First-principles data

## BiFeO3 (R3c), spins ferromagnetic
GGA-PBEsol results
total magnetic moment per atom: 0.6 μB/atom
observed: BiFeO3 (perovskite): saturation moment per atom 0.01 μB (in a saturating field, 5 K, weak ferromagnetism of canted antiferromagnet, epitaxial film, SQUID magnetometry)

## ZrVCN (P4/mmm, #123), on the lattice of ZrNbCN
HSE results
remark: doubtful
total magnetic moment per atom: 0.4 μB/atom